## thermal ALD of Al3Sc on Al/Sc-terminated Al3Sc(111) from ScCp3, then AlI3, then H2, doses: 10 Pa for 2 s then 100 Pa for 10 s then 100 Pa for 10 s, with 5 s purges
a mean-field microkinetic model on RPBE//rev-vdW-DF2 (worse than guessing on published processes) results
remark: this model missed its lab check; the precursor already loosens a ligand as it lands; the model has no sink for the precursor's carbon, so any that stays limits growth; etching, with solid C favoured; that may be false, as this functional puts deposition too far uphill; the amount may depend on the film's assumed reach
net Al growth per cycle at 300 °C: -11 atoms/nm²
net Sc growth per cycle at 300 °C: -3.8 atoms/nm²
net Al growth per cycle at 400 °C: -11 atoms/nm²
net Sc growth per cycle at 400 °C: -3.8 atoms/nm²

## thermal ALD of RuAl on Al-terminated RuAl(100) from RuCp2, then AlH(CH3)2, doses: 10 Pa for 2 s then 100 Pa for 10 s, with 5 s purges
a mean-field microkinetic model on RPBE//rev-vdW-DF2 (worse than guessing on published processes) results
remark: this model missed its lab check; the model has no sink for the precursor's carbon, so any that stays limits growth; no growth of RuAl, with solid Al4C3 favoured; that may be false, as this functional puts deposition too far uphill; not yet steady
net Al growth per cycle at 200 °C: 0.22 atoms/nm²
net Ru growth per cycle at 200 °C: 0.00 atoms/nm²

## thermal ALD of CoAl on Al/Co-terminated CoAl(110) from CoCp(CO)2, then AlCl3, then H2, doses: 10 Pa for 2 s then 100 Pa for 10 s then 100 Pa for 10 s, with 5 s purges
a mean-field microkinetic model on rev-vdW-DF2 (worse than guessing on published processes) results
remark: this model missed its lab check; the model has no sink for the precursor's carbon, so any that stays limits growth; no growth of CoAl, with solid Al2O3 favoured; that may be false, as this functional puts deposition too far uphill; not yet steady
net Al growth per cycle at 100 °C: 0.00 atoms/nm²
net Co growth per cycle at 100 °C: 0.017 atoms/nm²

## thermal ALD of TiAl on Al-terminated γ-TiAl(110) from Ti(N(CH3)2)3Cp, then Al(CH3)2Cl, then H2, doses: 10 Pa for 2 s then 100 Pa for 10 s then 100 Pa for 10 s, with 5 s purges
a mean-field microkinetic model on optB88-vdW//rev-vdW-DF2 (worse than guessing on published processes) results
remark: this model missed its lab check; the model has no sink for the precursor's carbon, so any that stays limits growth; no growth of TiAl, with solid C favoured; that may be false, as this functional puts deposition too far uphill; the co-reactant alone keeps depositing its own metal; not yet steady
net Al growth per cycle at 300 °C: 0.38 atoms/nm²
net Ti growth per cycle at 300 °C: 0.00 atoms/nm²

## thermal ALD of IrAl on Al/Ir-terminated IrAl(110) from Ir(Me-amd)(CO)2, then AlI3, then H2, doses: 10 Pa for 2 s then 100 Pa for 10 s then 100 Pa for 10 s, with 5 s purges, Me-amd: N,N'-dimethylacetamidinate
a mean-field microkinetic model on RPBE//rev-vdW-DF2 (worse than guessing on published processes) results
remark: this model missed its lab check; growth from the precursor alone may be false; the precursor already loosens a ligand as it lands; the model has no sink for the precursor's carbon, so any that stays limits growth; unlimited, CVD-like growth from an endless supply of gas, with solid C favoured
net Al growth per cycle at 200 °C: 3.9 atoms/nm²
net Ir growth per cycle at 200 °C: 3.9 atoms/nm²
net Al growth per cycle at 400 °C: 430 atoms/nm²
net Ir growth per cycle at 400 °C: 430 atoms/nm²

## Al₃Ta thermal ALD (TaCl₅/purge/AlH₃(N(CH₃)₃)/purge) on Al-terminated Al₃Ta(110), doses: 10 Pa for 2 s then 100 Pa for 10 s, with 5 s purges
a mean-field microkinetic model on RPBE//rev-vdW-DF2 (worse than guessing on published processes) results
remark: this model missed its lab check; some by-products' volatility is assumed; saturation is unsure, as dense layers rebuild the surface; the cycles deposit an excess of the co-reactant's metal, off the film's composition; the amount may depend on the film's assumed reach; the co-reactant alone keeps depositing its own metal
net Al growth per cycle at 200 °C: 120 atoms/nm²
net Ta growth per cycle at 200 °C: 12 atoms/nm²
net Al growth per cycle at 300 °C: 3500 atoms/nm²
net Ta growth per cycle at 300 °C: 15 atoms/nm²
net Al growth per cycle at 400 °C: 24000 atoms/nm²
net Ta growth per cycle at 400 °C: 17 atoms/nm²

## RhAl thermal ALD on Al/Rh-terminated RhAl(110) using sequential RhF₆, Al(N(CH₃)₂)3 and H₂ pulses, doses: 10 Pa for 2 s then 100 Pa for 10 s then 100 Pa for 10 s, with 5 s purges
a mean-field microkinetic model on rev-vdW-DF2 (worse than guessing on published processes) results
remark: this model missed its lab check; saturation is unsure, as dense layers rebuild the surface; by-products leave only because the model's crowding weakens their binding; self-limited growth, off the film's composition, with solid AlF3 favoured
net Al growth per cycle at 300 °C: 0.078 atoms/nm²
net Rh growth per cycle at 300 °C: 2.4 atoms/nm²

## thermal ALD of CuAl2 on Al-terminated θ-CuAl2(001) from [Cu(Me-amd)]2, then AlCl3, then H2, doses: 10 Pa for 2 s then 100 Pa for 10 s then 100 Pa for 10 s, with 5 s purges, Me-amd: N,N'-dimethylacetamidinate
a mean-field microkinetic model on RPBE//rev-vdW-DF2 (worse than guessing on published processes) results
remark: this model missed its lab check; growth from the precursor alone may be false; the precursor already loosens a ligand as it lands; the model has no sink for the precursor's carbon, so any that stays limits growth; saturation is unsure, as dense layers rebuild the surface; no growth of CuAl2, with solid C favoured; that may be false, as this functional puts deposition too far uphill; not yet steady
net Al growth per cycle at 100 °C: 0.00 atoms/nm²
net Cu growth per cycle at 100 °C: 0.0067 atoms/nm²
net Al growth per cycle at 200 °C: -0.038 atoms/nm²
net Cu growth per cycle at 200 °C: 0.028 atoms/nm²
net Al growth per cycle at 300 °C: 0.00 atoms/nm²
net Cu growth per cycle at 300 °C: 0.0088 atoms/nm²

## thermal ALD of Al3Ti on Al-terminated Al3Ti(110) from TiCpCl3, then Al(N(CH3)2)3, then H2, doses: 10 Pa for 2 s then 100 Pa for 10 s then 100 Pa for 10 s, with 5 s purges
a mean-field microkinetic model on rev-vdW-DF2 (worse than guessing on published processes) results
remark: this model missed its lab check; the model has no sink for the precursor's carbon, so any that stays limits growth; no growth of Al3Ti, with solid TiC favoured; that may be false, as this functional puts deposition too far uphill
net Al growth per cycle at 100 °C: 0.00 atoms/nm²
net Ti growth per cycle at 100 °C: 0.00 atoms/nm²
net Al growth per cycle at 200 °C: 0.00 atoms/nm²
net Ti growth per cycle at 200 °C: 0.00 atoms/nm²